Computed values

- Mg2Al2Se5 in P-3m1, trigonal: PBEsol, with HSE06's band energies percentage of hole resistivity due to acoustic phonon scattering (rounded to the nearest 5%) 0.00 %, momentum scattering time of holes 13 fs, c-axis hole mobility (tetragonal, trigonal or hexagonal crystal) 0.0 cm²/Vs, μp along the axis of maximum hole mobility, from full matrix elements 35 cm²/Vs, magnitude of the thermoelectric power α for hole doping of 10¹⁸ cm⁻³ within that model 430 uV/K, HSE06 valence-band density-of-states mass 1.21 m_0
- sulvanite copper niobium sulfide: PBEsol, with HSE06's band energies percentage of hole resistivity due to acoustic phonon scattering (rounded to the nearest 5%) 20 %, momentum scattering time of holes 85 fs, μp along the axis of maximum hole mobility, from full matrix elements 150 cm²/Vs, magnitude of the thermoelectric power α for hole doping of 10¹⁸ cm⁻³ within that model 510 uV/K, HSE06 valence-band density-of-states mass 1.26 m_0, weighted hole mobility μ(m*_DOS/me)^(3/2) 220 cm²/Vs
- CuMg2AlSe4 in I-4, tetragonal, carriers: holes: PBEsol, with HSE06's band energies percentage of hole resistivity due to acoustic phonon scattering (rounded to the nearest 5%) 10 %, HSE06 valence-band density-of-states mass 1.42 m_0
- NaLiMgS2 in P3m1, trigonal: PBEsol, with HSE06's band energies percentage of hole resistivity due to acoustic phonon scattering (rounded to the nearest 5%) 5 %, momentum scattering time of holes 5 fs, c-axis hole mobility (tetragonal, trigonal or hexagonal crystal) 1 cm²/Vs, μp along the axis of maximum hole mobility, from full matrix elements 6 cm²/Vs, magnitude of the thermoelectric power α for hole doping of 10¹⁸ cm⁻³ within that model 580 uV/K, HSE06 valence-band density-of-states mass 2.45 m_0
- rubidium niobate (RbNbO3) in P4mm, tetragonal: PBEsol, with HSE06's band energies percentage of hole resistivity due to acoustic phonon scattering (rounded to the nearest 5%) 10 %, momentum scattering time of holes 4 fs, c-axis hole mobility (tetragonal, trigonal or hexagonal crystal) 0.0 cm²/Vs, μp along the axis of maximum hole mobility, from full matrix elements 7 cm²/Vs, magnitude of the thermoelectric power α for hole doping of 10¹⁸ cm⁻³ within that model 590 uV/K, HSE06 valence-band density-of-states mass 3.93 m_0
- Mg2VN3 in Cmc21, orthorhombic: PBEsol, with HSE06's band energies percentage of hole resistivity due to acoustic phonon scattering (rounded to the nearest 5%) 30 %, momentum scattering time of holes 22 fs, μp along the axis of maximum hole mobility, from full matrix elements 29 cm²/Vs, magnitude of the thermoelectric power α for hole doping of 10¹⁸ cm⁻³ within that model 600 uV/K, HSE06 valence-band density-of-states mass 3.28 m_0, weighted hole mobility μ(m*_DOS/me)^(3/2) 130 cm²/Vs
- CaPtO3 in Cmcm, orthorhombic: PBEsol, with HSE06's band energies percentage of hole resistivity due to acoustic phonon scattering (rounded to the nearest 5%) 0.00 %, momentum scattering time of holes 6 fs, μp along the axis of maximum hole mobility, from full matrix elements 8 cm²/Vs, magnitude of the thermoelectric power α for hole doping of 10¹⁸ cm⁻³ within that model 700 uV/K, HSE06 valence-band density-of-states mass 7.65 m_0, weighted hole mobility μ(m*_DOS/me)^(3/2) 68 cm²/Vs
- AgAl3Sb2Te2 in P-4m2, tetragonal: PBEsol, with HSE06's band energies percentage of hole resistivity due to acoustic phonon scattering (rounded to the nearest 5%) 5 %, momentum scattering time of holes 99 fs, c-axis hole mobility (tetragonal, trigonal or hexagonal crystal) 260 cm²/Vs, μp along the axis of maximum hole mobility, from full matrix elements 410 cm²/Vs, magnitude of the thermoelectric power α for hole doping of 10¹⁸ cm⁻³ within that model 340 uV/K, HSE06 valence-band density-of-states mass 0.37 m_0